[MACE-MPA-0 (machine-learned potential)] MnCoNi (space group P3m1, #156): lowest optical-branch frequency at the BZ center (negative for an imaginary mode) = 97.35 cm^-1
[PBEsol] ZnAl2Se2Te2 (space group C2, #5): arithmetic mean of the Voigt and Reuss shear moduli = 22.36 GPa, Hill-averaged Young's modulus = 56.12 GPa
[PBEsol] ZnSe, (110)-oriented film, ca. 8 Å thick, outermost selenium exchanged for tellurium: conduction band minimum below the vacuum level = 3.38 eV
[PBE+D3(BJ)] In2TeSe (space group R3m, #160), 2D form, 1L nanosheet: theoretical smallest direct gap = 1.141 eV
[PBEsol] InTl2GaSe4(110) surface (space group P2/m, #10), 6.8-Å-thick slab: γ_surf = 0.21 J/m^2
[LDA] Ge2Si3(001) surface (space group C2/m, #12), hydrogen-terminated film, 10.6 Å thick: valence band maximum below the vacuum level = 4.64 eV
[PBE] Pb4SnSe5 (space group I4/mmm, #139): stiffness matrix element C44 = 17.29 GPa, Poisson's ratio νH in the Hill approximation = 0.256, polycrystalline longitudinal sound velocity = 3.348 km/s, transverse sound velocity vt of the polycrystalline aggregate = 1.917 km/s, Debye temperature derived from elastic moduli = 205.0 K
[PBE] Pd2In2Bi (space group P3m1, #156), Pb_In center (site 4 of 4), 25% Pb doping: density of states N(E) averaged over approximately EF ± 0.4 eV = 0.458 states/eV per atom
[PBE] Mg2AsH (space group P4/mmm), Se substituting for As, 1 in 8: density of states N(E) averaged over approximately EF ± 0.4 eV = 0.066 states/eV per atom
[r2SCAN+rVV10] HfO2 (space group P42/nmc, #137), La_Hf center, 1-in-8 doping, with +0.75% equibiaxial strain parallel to (001): total spin moment per cell = 1 μB, maximum atom-resolved spin moment = 0.109 μB
[PET-OMat-S (machine-learned potential)] HfTiN2 (space group P2/m, #10), neutral V_N center (site 2 of 4), 24-atom supercell, referenced to the pure elements: formation energy = 3.19 eV
[PBE] WMoSi4 (space group Cmmm), (010) surface, 15.7 Å film: average nearest-neighbor distance = 2.575 Å, slab thickness d between the centres of the outermost atoms = 14.25 Å, smallest interatomic separation = 2.519 Å
[r2SCAN+rVV10] KMgSb(100) surface (space group P4/nmm, #129), 19.4-Å-thick slab: valence band maximum below the vacuum level = 3.83 eV
[PBE] ScGaN2(010) surface (space group Pmc21, #26), 5.9-Å-thick slab: conduction band minimum below the vacuum level = 2.23 eV
[optB88-vdW] BaPtSb (space group P-6m2), neutral Sb vacancy, 24-atom cell: density of states N(E) averaged over approximately EF ± 0.4 eV = 0.548 states/eV per atom
[r2SCAN+D3(BJ)] HfTiSe4 (space group P-3m1), Br substituting for Se (next to 3 Ti), 1 in 16: substitutional energy = -0.49 eV
[r2SCAN] Ba2IrO4 (space group I4/mmm), (001) surface, 19.6 Å film: γ_surf = 0.48 J/m^2
[PBEsol] Ga2PAs(11-20) surface (space group P3m1, #156), 7.8-Å-thick slab: valence band maximum below the vacuum level = 5.37 eV
[LDA] orthorhombic NiGe(100) surface, 10.7-Å-thick slab: workfunction = 4.66 eV
[r2SCAN+rVV10] 4H-PbI2: ΔHf = -1.01 eV atom⁻¹; vs experiment: PbI2 (CdI2 type, P-3m1): formation enthalpy = -41.85 kcal/mol, or -0.6049 eV/atom (298 K)
[r2SCAN] MgCd3Zn2O6 (space group P3m1, #156), neutral V_O center (site 5 of 6), 36-atom supercell: theoretical largest energy gap near the Fermi level = 0.861 eV, theoretical highest occupied to lowest unoccupied eigenvalue gap = 0.861 eV
[EAM (force field)] Ta3Mo2(010) surface (space group Fmmm, #69), 4.6-Å-thick slab: γ_surf = 2.04 J/m^2
[PBE] Al3N2As (space group Imm2, #44): lattice parameter along the a axis = 3.299 Å, length of lattice vector b = 10.35 Å, lattice constant c = 4.825 Å
[HSEsol] Hf2Pt2Se3STe4, 2D form (remark: doubtful: the cells may differ in a second way, such as a distortion that only some of them made, so their differences needn't come from the stated change): valence band maximum below the vacuum level = 4.87 eV